| crystal | symmetry | functional | result |
|---|---|---|---|
| orthorhombic lanthanum tantalum nitride LaTaN2 | Pnma | r²SCAN | distance between the nearest tantalum and nitrogen atoms 2.12 Å; distance between the nearest lanthanum and nitrogen atoms 2.56 Å |
| C12H23NO4 | Cc | r2SCAN+rVV10 | distance between the nearest hydrogen and oxygen atoms 1.04 Å; distance between the nearest hydrogen and nitrogen atoms 1.05 Å; distance between the nearest carbon and hydrogen atoms 1.09 Å; distance between the nearest carbon and oxygen atoms 1.22 Å |
| triclinic C24H20CuN14O6 | P-1 | r2SCAN+rVV10 | distance between the nearest nitrogen and hydrogen atoms 1.03 Å; distance between the nearest carbon and hydrogen atoms 1.08 Å; distance between the nearest oxygen and nitrogen atoms 1.25 Å; distance between the nearest carbon and nitrogen atoms 1.33 Å; distance between the nearest copper and nitrogen atoms 1.99 Å |
| orthorhombic Y-Cu-Zn-Ga compound YCu2ZnGa | Imm2 | r²SCAN | distance between the nearest copper and gallium atoms 2.36 Å; distance between the nearest copper and zinc atoms 2.41 Å; distance between the nearest yttrium and copper atoms 3.07 Å |
| tetragonal palladium zinc antimonide Pd5ZnSb | P4/mmm | r²SCAN | distance between the nearest palladium and antimony atoms 2.64 Å; Pd–Pd nearest-neighbor distance 2.74 Å; distance between the nearest palladium and zinc atoms 2.74 Å |
| Sr2CaMg | P4mm | r²SCAN | distance between the nearest calcium and magnesium atoms 3.44 Å; distance between the nearest strontium and magnesium atoms 3.66 Å; distance between the nearest strontium and calcium atoms 3.98 Å |
| monoclinic Ag-Au-Ga compound Ag6Au2Ga | C2/m | r²SCAN | distance between the nearest gold and gallium atoms 2.65 Å; Ag–Ag nearest-neighbor distance 2.77 Å; distance between the nearest silver and gallium atoms 2.79 Å |
| orthorhombic Mn-Ir-Al compound MnIr6Al5 | Cmmm | r²SCAN | distance between the nearest iridium and aluminum atoms 2.57 Å; distance between the nearest manganese and iridium atoms 2.62 Å |
| Ca4Pt3Au | P4/mmm | r²SCAN | distance between the nearest calcium and platinum atoms 3.00 Å; distance between the nearest calcium and gold atoms 3.07 Å |
| rhombohedral barium palladium aluminum arsenide Ba2Pd6AlAs | R-3m | r²SCAN | distance between the nearest palladium and arsenic atoms 2.46 Å; distance between the nearest palladium and aluminum atoms 2.50 Å; distance between the nearest barium and palladium atoms 3.29 Å |
| hexagonal AlTi4N2S | P-6m2 | r²SCAN | distance between the nearest titanium and nitrogen atoms 2.08 Å; distance between the nearest titanium and sulfur atoms 2.46 Å; distance between the nearest aluminum and titanium atoms 2.85 Å |
| KLiMoO4 | Cc | r²SCAN | distance between the nearest molybdenum and oxygen atoms 1.77 Å; distance between the nearest lithium and oxygen atoms 1.90 Å; distance between the nearest potassium and oxygen atoms 2.75 Å |
| orthorhombic cadmium vanadium oxide Cd3V2O8 | Cmce | r²SCAN | distance between the nearest vanadium and oxygen atoms 1.70 Å; distance between the nearest cadmium and oxygen atoms 2.21 Å |
| monoclinic cesium europium fluoride Cs3EuF7 | Cm | r²SCAN | distance between the nearest europium and fluorine atoms 2.18 Å; distance between the nearest cesium and fluorine atoms 2.89 Å |
| Cu12Ga3Si | P4/mmm | r²SCAN | Cu–Cu nearest-neighbor distance 2.52 Å; distance between the nearest copper and silicon atoms 2.52 Å; distance between the nearest copper and gallium atoms 2.57 Å |
| Ru4CuGa5 | P4/mmm | r²SCAN | distance between the nearest ruthenium and gallium atoms 2.53 Å; distance between the nearest copper and gallium atoms 2.60 Å |
| trigonal Sr-In-Al compound Sr2In3Al | P3m1 | r²SCAN | distance between the nearest indium and aluminum atoms 2.95 Å; In–In nearest-neighbor distance 2.97 Å; distance between the nearest strontium and aluminum atoms 3.28 Å; distance between the nearest strontium and indium atoms 3.29 Å |
| triclinic PdPS4 | P-1 | r2SCAN+rVV10 | distance between the nearest phosphorus and sulfur atoms 2.02 Å; distance between the nearest palladium and sulfur atoms 2.30 Å |
| monoclinic cesium neodymium terbium telluride Cs3Nd2TbTe6 | C2/m | r2SCAN+rVV10 | distance between the nearest terbium and tellurium atoms 3.12 Å; distance between the nearest neodymium and tellurium atoms 3.19 Å; distance between the nearest cesium and tellurium atoms 3.77 Å |
| orthorhombic Zr-Co-Rh compound Zr2CoRh | Pmc2_1 | r²SCAN | distance between the nearest zirconium and cobalt atoms 2.51 Å; distance between the nearest zirconium and rhodium atoms 2.65 Å |
| monoclinic scandium zirconium carbide ScZrC | P2_1/c | r²SCAN | distance between the nearest zirconium and carbon atoms 2.27 Å; distance between the nearest scandium and carbon atoms 2.31 Å |
| Nd2ONBr | P3m1 | r²SCAN | distance between the nearest neodymium and nitrogen atoms 2.28 Å; distance between the nearest neodymium and oxygen atoms 2.34 Å; distance between the nearest neodymium and bromine atoms 3.27 Å |
| BaCrPuN4 | P-1 | r²SCAN | distance between the nearest chromium and nitrogen atoms 1.69 Å; distance between the nearest plutonium and nitrogen atoms 2.32 Å; distance between the nearest barium and nitrogen atoms 2.78 Å |
| tetragonal Cs-K-Mg-Bi compound CsKMg2Bi2 | P4mm | r2SCAN+rVV10 | distance between the nearest magnesium and bismuth atoms 2.98 Å; distance between the nearest potassium and bismuth atoms 3.69 Å; distance between the nearest cesium and bismuth atoms 3.82 Å |
| monoclinic calcium silver antimonide CaAgSb | P2_1/m | r2SCAN+rVV10 | distance between the nearest silver and antimony atoms 2.84 Å; distance between the nearest calcium and antimony atoms 3.16 Å |
| La2AgAl7 | P-4m2 | r²SCAN | Al–Al nearest-neighbor distance 2.55 Å; distance between the nearest silver and aluminum atoms 2.63 Å; distance between the nearest lanthanum and aluminum atoms 3.32 Å |
| monoclinic Cu-Au-Be compound Cu3Au2Be2 | C2/m | r²SCAN | distance between the nearest copper and beryllium atoms 2.32 Å; distance between the nearest gold and beryllium atoms 2.42 Å |
| monoclinic Sr-Pt-Bi compound Sr2Pt2Bi3 | C2/m | r2SCAN+rVV10 | distance between the nearest platinum and bismuth atoms 2.82 Å; distance between the nearest strontium and platinum atoms 3.28 Å |
| monoclinic C5H14N2O7Se2V | P2_1 | r2SCAN+rVV10 | distance between the nearest nitrogen and hydrogen atoms 1.05 Å; distance between the nearest hydrogen and carbon atoms 1.09 Å; distance between the nearest hydrogen and oxygen atoms 1.59 Å; distance between the nearest vanadium and oxygen atoms 1.60 Å; distance between the nearest oxygen and selenium atoms 1.68 Å |
| G-phase Nb6Ni16Si7 | - | r²SCAN | distance between the nearest nickel and silicon atoms 2.26 Å; distance between the nearest niobium and nickel atoms 2.69 Å |
| cubic Ca-Rh compound CaRh2 | Fd-3m | r²SCAN | Rh–Rh nearest-neighbor distance 2.65 Å; distance between the nearest calcium and rhodium atoms 3.11 Å |
| monoclinic potassium cobalt platinum oxide K2CoPt2O6 | C2/m | r2SCAN+U | distance between the nearest platinum and oxygen atoms 2.04 Å; distance between the nearest cobalt and oxygen atoms 2.11 Å; distance between the nearest potassium and oxygen atoms 2.68 Å |